{"compound": "Mg2MnPN4", "space_group": "Fmm2", "method": "WC", "remark": "doubtful: it includes the strain energy of another functional's geometry", "formation energy [eV per atom]": -0.9}